Calculations on LaAuGa2 (space group Cmcm) with DFT-r2SCAN yield an unscreened free-carrier plasma energy ħω_p of 4.61 eV, a minimum unscreened plasma energy over polarizations of 3.29 eV, an energy of the lowest-lying plasmon of 12.88 eV, a plasmonic figure of merit −ε′/ε″ at 633 nm of 0.02, an αs (opaque sample) of 43 % and a luminous transmittance of a 10 nm thick film of 27 %.
With DFT-r2SCAN, we obtain for ZrPd5Sb (space group P4/mmm) an unscreened free-carrier plasma energy ħω_p of 2.47 eV, a minimum unscreened plasma energy over polarizations of 2.13 eV, an αs (opaque sample) of 41 %, a luminous transmittance of a 10 nm thick film of 13 %, a hyperbolic spectral bandwidth Δ(ħω) of 0.00 eV and an average imaginary part of the interband relative permittivity (800–2500 nm) of 36.
With DFT-r2SCAN, we obtain for Pd6InBi (space group P4/mmm) an unscreened free-carrier plasma energy ħω_p of 2.55 eV, a minimum unscreened plasma energy over polarizations of 2.47 eV, a plasmonic figure of merit −ε′/ε″ at 633 nm of 0.18, an αs (opaque sample) of 36 %, a luminous transmittance of a 10 nm thick film of 14 % and a hyperbolic spectral bandwidth Δ(ħω) of 0.00 eV.
With DFT-r2SCAN, we obtain for La2Ni3P (space group Fmmm) an unscreened free-carrier plasma energy ħω_p of 2.42 eV, a minimum unscreened plasma energy over polarizations of 2.21 eV, an energy of the lowest-lying plasmon of 13.03 eV, a plasmonic figure of merit −ε′/ε″ at 633 nm of 0.30, an αs (opaque sample) of 41 % and a luminous transmittance of a 10 nm thick film of 27 %.
With DFT-r2SCAN, we obtain for Ti2CrPt (space group P4/mmm) an unscreened free-carrier plasma energy ħω_p of 4.74 eV, a minimum unscreened plasma energy over polarizations of 3.17 eV, an energy of the lowest-lying plasmon of 11.23 eV, an αs (opaque sample) of 41 %, a luminous transmittance of a 10 nm thick film of 20 % and a hyperbolic spectral bandwidth Δ(ħω) of 0.00 eV.
Calculations on CaLaRhAu (space group Amm2) with DFT-r2SCAN yield an unscreened free-carrier plasma energy ħω_p of 3.71 eV, a minimum unscreened plasma energy over polarizations of 3.45 eV, an energy of the lowest-lying plasmon of 11.60 eV, a plasmonic figure of merit −ε′/ε″ at 633 nm of 0.12, an αs (opaque sample) of 44 % and a luminous transmittance of a 10 nm thick film of 25 %.
Calculations on YFeRuB2 (space group I-4m2) with DFT-r2SCAN yield an unscreened free-carrier plasma energy ħω_p of 4.11 eV, a minimum unscreened plasma energy over polarizations of 3.99 eV, an energy of the lowest-lying plasmon of 17.63 eV, an αs (opaque sample) of 46 %, a luminous transmittance of a 10 nm thick film of 26 % and a hyperbolic spectral bandwidth Δ(ħω) of 0.00 eV.
Calculations on Sc4PtAg2In (space group R-3m) with DFT-r2SCAN yield an unscreened free-carrier plasma energy ħω_p of 3.91 eV, a minimum unscreened plasma energy over polarizations of 3.41 eV, an energy of the lowest-lying plasmon of 12.63 eV, an αs (opaque sample) of 46 %, a luminous transmittance of a 10 nm thick film of 37 % and a hyperbolic spectral bandwidth Δ(ħω) of 0.00 eV.
With DFT-r2SCAN, we obtain for La2HfIr4Si3 (space group P-4m2) an unscreened free-carrier plasma energy ħω_p of 3.19 eV, a minimum unscreened plasma energy over polarizations of 2.42 eV, an energy of the lowest-lying plasmon of 16.09 eV, an αs (opaque sample) of 52 %, a luminous transmittance of a 10 nm thick film of 31 % and a hyperbolic spectral bandwidth Δ(ħω) of 0.00 eV.
Calculations on NbCoGa (space group P63/mmc) with DFT-r2SCAN yield an unscreened free-carrier plasma energy ħω_p of 3.79 eV, an energy of the lowest-lying plasmon of 19.57 eV, a plasmonic figure of merit −ε′/ε″ at 633 nm of 0.03, an αs (opaque sample) of 40 %, a luminous transmittance of a 10 nm thick film of 18 % and an average imaginary part of the interband relative permittivity (800–2500 nm) of 39.
Calculations on SrCaN (space group P2_1/m) with r²SCAN+rVV10 yield an unscreened free-carrier plasma energy ħω_p of 2.68 eV, a minimum unscreened plasma energy over polarizations of 0.92 eV, an energy of the lowest-lying plasmon of 1.37 eV, an interband absorption onset energy of 1.76 eV, a spectral width of the transmission window above the plasmon of 0.39 eV and an αs (opaque sample) of 69 %.
Calculations on ScMg3Rh4 (space group R-3m) with DFT-r2SCAN yield an unscreened free-carrier plasma energy ħω_p of 6.04 eV, a minimum unscreened plasma energy over polarizations of 5.81 eV, an energy of the lowest-lying plasmon of 15.11 eV, a plasmonic figure of merit −ε′/ε″ at 633 nm of 0.33, an αs (opaque sample) of 36 % and a luminous transmittance of a 10 nm thick film of 31 %.
With DFT-r2SCAN, we obtain for Zr6CN3 (space group R3) an unscreened free-carrier plasma energy ħω_p of 2.58 eV, an energy of the lowest-lying plasmon of 14.61 eV, an αs (opaque sample) of 50 %, a luminous transmittance of a 10 nm thick film of 37 %, a hyperbolic spectral bandwidth Δ(ħω) of 0.00 eV and an average imaginary part of the interband relative permittivity (800–2500 nm) of 28.
With DFT-r2SCAN, we obtain for Mg3Ag2Zn4 (space group C2/m) an unscreened free-carrier plasma energy ħω_p of 6.16 eV, a minimum unscreened plasma energy over polarizations of 4.47 eV, an energy of the lowest-lying plasmon of 10.88 eV, a plasmonic figure of merit −ε′/ε″ at 633 nm of 0.67, an αs (opaque sample) of 25 % and a luminous transmittance of a 10 nm thick film of 14 %.
Calculations on Y2TaIr4Ge3 (space group P-4m2) with DFT-r2SCAN yield an unscreened free-carrier plasma energy ħω_p of 2.43 eV, a minimum unscreened plasma energy over polarizations of 1.53 eV, an energy of the lowest-lying plasmon of 18.04 eV, an αs (opaque sample) of 52 %, a luminous transmittance of a 10 nm thick film of 31 % and a hyperbolic spectral bandwidth Δ(ħω) of 0.00 eV.
With DFT-r2SCAN, we obtain for AgZn4Al7 (space group P-3m1) an unscreened free-carrier plasma energy ħω_p of 8.52 eV, a minimum unscreened plasma energy over polarizations of 7.81 eV, an energy of the lowest-lying plasmon of 14.31 eV, a plasmonic figure of merit −ε′/ε″ at 633 nm of 1.2, an αs (opaque sample) of 13 % and a luminous transmittance of a 10 nm thick film of 10 %.
Calculations on PdAg4Au (space group C2/m) with DFT-r2SCAN yield an unscreened free-carrier plasma energy ħω_p of 7.06 eV, a minimum unscreened plasma energy over polarizations of 6.62 eV, a plasmonic figure of merit −ε′/ε″ at 633 nm of 1.0, an αs (opaque sample) of 26 %, a luminous transmittance of a 10 nm thick film of 39 % and a hyperbolic spectral bandwidth Δ(ħω) of 0.00 eV.
With DFT-r2SCAN, we obtain for In15Sn4Bi (space group P4/mmm) an unscreened free-carrier plasma energy ħω_p of 8.10 eV, an energy of the lowest-lying plasmon of 11.46 eV, a plasmonic figure of merit −ε′/ε″ at 633 nm of 1.6, an αs (opaque sample) of 12 %, a luminous transmittance of a 10 nm thick film of 13 % and a hyperbolic spectral bandwidth Δ(ħω) of 0.00 eV.
Calculations on Pd3Pt2Bi2 (space group C2/m) with DFT-r2SCAN yield an unscreened free-carrier plasma energy ħω_p of 4.59 eV, a minimum unscreened plasma energy over polarizations of 3.78 eV, an energy of the lowest-lying plasmon of 10.40 eV, a plasmonic figure of merit −ε′/ε″ at 633 nm of 0.30, an αs (opaque sample) of 36 % and a luminous transmittance of a 10 nm thick film of 23 %.
Calculations on Y3AuO (space group Cmcm) with DFT-r2SCAN yield an unscreened free-carrier plasma energy ħω_p of 2.49 eV, a minimum unscreened plasma energy over polarizations of 1.34 eV, an energy of the lowest-lying plasmon of 12.68 eV, a plasmonic figure of merit −ε′/ε″ at 633 nm of 0.20, an αs (opaque sample) of 47 % and a luminous transmittance of a 10 nm thick film of 37 %.
Calculations on SrCa2Sn9 (space group P4/mmm) with DFT-r2SCAN yield an unscreened free-carrier plasma energy ħω_p of 4.85 eV, an energy of the lowest-lying plasmon of 13.13 eV, a plasmonic figure of merit −ε′/ε″ at 633 nm of 1.6, an αs (opaque sample) of 17 %, a luminous transmittance of a 10 nm thick film of 19 % and a hyperbolic spectral bandwidth Δ(ħω) of 0.00 eV.
Calculations on ScPd14In (space group P4/mmm) with DFT-r2SCAN yield an unscreened free-carrier plasma energy ħω_p of 4.26 eV, a minimum unscreened plasma energy over polarizations of 3.75 eV, a plasmonic figure of merit −ε′/ε″ at 633 nm of 0.52, an αs (opaque sample) of 32 %, a luminous transmittance of a 10 nm thick film of 24 % and a hyperbolic spectral bandwidth Δ(ħω) of 0.00 eV.
With r²SCAN+rVV10, we obtain for YIn2Bi (space group P4/mmm) an unscreened free-carrier plasma energy ħω_p of 6.78 eV, a minimum unscreened plasma energy over polarizations of 6.55 eV, an energy of the lowest-lying plasmon of 12.54 eV, a plasmonic figure of merit −ε′/ε″ at 633 nm of 0.69, an αs (opaque sample) of 26 % and a luminous transmittance of a 10 nm thick film of 20 %.
With DFT-r2SCAN, we obtain for FeCo7 (space group Cmmm) an unscreened free-carrier plasma energy ħω_p of 7.09 eV, a minimum unscreened plasma energy over polarizations of 6.89 eV, an energy of the lowest-lying plasmon of 12.07 eV, a plasmonic figure of merit −ε′/ε″ at 633 nm of 0.36, an αs (opaque sample) of 31 % and a luminous transmittance of a 10 nm thick film of 21 %.